DFT results

| formula | system | method | shortest bond from adsorbate O to surface Mo [Å] | C-C bond length within the adsorbate [Å] | C-O bond length within the adsorbate [Å] |
|---|---|---|---|---|---|
| CH3CH(CH3)OH adsorbed on Mo(110) already carrying 3.6 PF3 adsorbates per square nanometre | A = 1.12 nm² | rev-vdW-DF2 | 2.34 | 1.51 | 1.52 |